Calculated properties

Formula & System & Theory & Remark & ZPE correction to the activation energy from the adsorbed state [eV] & Difference in zero-point vibrational energy between the transition state and the separated reactants [eV] & Zero-point vibrational energy correction to the adsorption energy before reaction [eV] & ZPE(separated products) − ZPE(separated reactants) [eV] \\
\hline
fluorinated wz-ZnO(10$\bar{1}$0), 11.9 F nm⁻² & ligand transfer F* + SiI4 → I* + SiFI3, which hands I to a top Zn atom (originally bonded to 4 F and 1 O), 1.34 nm² cell & r2SCAN+rVV10 & the surface is metastable, as it has a lower form & -0.01 & 0.00 & 0.01 & 0.01 \\